Simulation summary

DFT (PBE) run on TiSnS4 (titanium tin sulfide), ultrathin sheet, +1.5% uniaxial strain along the shortest lattice vector finished: lateral strain ε_lat (in-plane) = -0.408 %
DFT-LDA run on ScTeCl, ultrathin sheet, uniaxial strain εyy = +1.2%, y in-plane and ⊥ shortest lattice vector finished: lateral strain ε_lat (in-plane) = -0.371 %
DFT (PBE) run on HfSn2SSe5, ultrathin sheet, -0.5% uniaxial strain along the shortest lattice vector finished: lateral strain ε_lat (in-plane) = 0.126 %
DFT (PBEsol) run on ordered AsSeBr0.25Cl0.25I0.5, ultrathin sheet, +1.5% uniaxial strain along the shortest lattice vector finished: lateral strain ε_lat (in-plane) = -0.863 %
DFT (PBE) run on HfSnSeS3, ultrathin sheet, uniaxial strain εyy = -0.8%, y in-plane and ⊥ shortest lattice vector finished: lateral strain ε_lat (in-plane) = 0.144 %
r2SCAN meta-GGA run on ordered GaSe0.25S0.75, ultrathin sheet, uniaxial strain εyy = +1.6%, y in-plane and ⊥ shortest lattice vector finished: lateral strain ε_lat (in-plane) = -0.360 %
DFT (PBE) run on ordered Sn0.5Ge0.5O, ultrathin sheet, +1.2% uniaxial strain along the shortest lattice vector finished: lateral strain ε_lat (in-plane) = 0.190 %